Calculations on a Ga atom (with a share of the trapped electrons; neighbours O at 1.85, 1.91 and 1.93 Å; nearest metal In at 2.60 Å; 2.54 Å from the defect) at interstitial H (charge -1; as a hydroxyl; nearest metals Ga at 2.5 Å, In at 2.6 Å, In at 2.8 Å, In at 2.8 Å and In at 3.1 Å) in low-density amorphous InGaZnO4 (5.24 g/cm³) with r²SCAN ΔSCF (remark: not checked against measurements; a learned potential made the glass; metals trap two of the electrons, and in HSE06 such forms are almost never as stable as charge +1; without the cell's charged background, about 0.2 eV higher per unit of positive charge) yield a ΔE_B(Ga 2p) with respect to the pristine-film Ga average of -0.13 eV.